First-principles data

crystal	space group	case	functional	remark	result
α-cristobalite SiO$_2$(101) slab with single (Q3) silanols at a coverage of 4.9 nm⁻²	-	surface O atom (bonded to Si, and to Hf of the adsorbate; 0.1 Å above the adsorbate-free surface's top heavy atom) beside the adsorbed product of the step O-Hf(MeCp)2(OMe)* + H2O → O-Hf(MeCp)(OH)(OMe)* + MeCpH (earlier: Hf(MeCp)2Me(OMe) binds at O-H and loses Me as CH4), coverage 0.61 per nm²	r2SCAN+rVV10	the product may have lower forms	bond distance R(O–Si) 1.59 Å; bond length between surface O and adsorbate Hf 1.94 Å
AlN	P6$_3$mc, No. 186	wurtzite structure, under a constant hydrostatic pressure of 4 GPa, in shear on (0001) along [1-100], other stresses relaxed, stress and strain counted from the hydrostatic state	r2SCAN	on a k-mesh that may miss the band edges	computed bandgap under a shear strain of 17.5% 4.44 eV; computed bandgap under a shear strain of 21% 4.30 eV; computed bandgap under a shear strain of 24.5% 4.17 eV; computed bandgap under a shear strain of 28% 4.06 eV; computed bandgap under a shear strain of 31.5% 3.73 eV
RP-type layered perovskite Sr$_2$HfO$_4$	-	(001) film at +2% biaxial strain, space group P42/ncm, the ideal Ruddlesden-Popper cell's axes a ≤ b, single domain at 0 K and fixed strain	r2SCAN+rVV10 with PBEsol's Born charges and ε∞	not checked against measurements	effective out-of-plane k value over ±1 MV/cm 12.9; induced polarization along the film normal at E = 1 MV/cm 1.05 μC/cm²; energy stored per unit volume at a through-thickness field of 1 MV/cm 0.53 J/cm³
2H-MoS$_2$	P6$_3$/mmc, No. 194	Ru in an interstitial position (Ru$_\text{i}$)	r2SCAN+rVV10	-	QTAIM charge of the Ru atom with the defect in the +2 charge state 0.75 e; QTAIM charge of the Ru atom with the defect in the -1 charge state 0.37 e; QTAIM charge of the Ru atom with the defect in the -2 charge state 0.31 e
Ru at the Σ3 (111)[1-10] symmetric tilt grain boundary (coherent twin) in fcc Cu	-	substituting for Cu, 1.51 solute atoms per nm²	r2SCAN + Landauer transport	this method missed its lab check on pure metals' clean boundaries; the solute hardly binds there; the solute's site lies off the boundary plane; may not be converged	segregation-induced change in GB specific resistance 0.196 fΩ m²; resistance-area product 0.221 fΩ m²; mean electron reflectivity 19.8 %; area-normalised Landauer conductance, G/A 0.8949 ×10¹⁵ S/m²
atomic Cl adsorbed on bare Ti(0001)	-	coverage 0.84 per nm²	rev-vdW-DF2	the program warned about an electronic state	shortest bond length between an Cl atom of the adsorbate and an Ti atom of the surface 2.50 Å
reaction of aqueous NbF$_5$(H$_2$O)$_2$ with F⁻ to form NbF$_6$⁻ and 2 H$_2$O	-	-	r2SCAN-D4/SMD//B3LYP-D4 with no outer waters	the same calculation in ωB97M-V/SMD missed its lab check; the method's mean absolute error on like measurements is 8.8 log units	log₁₀ K$_{bind}$ (25 °C) 27.1
bare non-crystalline InGaZnO$_4$	-	Mg atom (bonded to 2 C, and to 2 O of the surface) of intact adsorbed MgCp2, coverage 0.86 per nm²	PBEsol ΔSCF on r2SCAN+rVV10 geometries	its lab check passed, but had no case like this; one small patch, and a learned potential made the glass; partly dissociated, with a bond stretched by over 18%; its calibration, in a metal, may not carry over; at best metastable, as a reacted form is lower	Mg 2p3/2 binding energy (referenced to the vacuum level of the adsorbate-free surface, calibrated to one measured line) 55.95 eV
gas-phase reaction AsCl2(SH) → AsCl2 + SH	-	-	a collision-limit estimate on PBE0-D3(BJ)	not checked against measurements	log10 k$_∞$ (s⁻¹), upper bound, 200 °C -9.7; log10 k$_∞$ (s⁻¹), upper bound, 300 °C -5.1; log10 k$_∞$ (s⁻¹), upper bound, 400 °C -1.8
gas-phase dissociative electron attachment e⁻ + SiF2(OMe) → SiF2 + OCH3⁻	-	-	PBE0-D3(BJ)//ωB97X-D3(BJ)	not checked against measurements	0 K thermochemical limit for the reaction 1.45 eV
Co:HfO$_2$ in the antipolar Pbca phase, 3.12 cation% Co, with compensating V_O on 1.56% of O sites	-	stress-free, one quasi-random Hf31CoO63 cell	PBEsol	not checked against measurements	energy above the polar orthorhombic phase (Pca2_1) -13.5 meV per formula unit
elementary step cyclo[C(C(C)(CH$_3$))CHCHC(CH$_2$)CHCH]* + O* -> cyclo[C(C(C)(CH$_2$))CHCHC(CH$_2$)CHCH]* + OH* on the Ru(0001) surface	-	-	harmonic transition-state theory on RPBE//rev-vdW-DF2	the barrier may be too low, as DFT didn't follow the whole path	base-10 logarithm of the per-site forward rate constant in s⁻¹ at 200 °C and unit coverages -2.7; base-10 logarithm of the per-site forward rate constant in s⁻¹ at 300 °C and unit coverages 0.0; base-10 logarithm of the per-site forward rate constant in s⁻¹ at 400 °C and unit coverages 1.9; lg(k$_{rev}$/s⁻¹) at 300 °C, site-normalised, unit coverages 7.9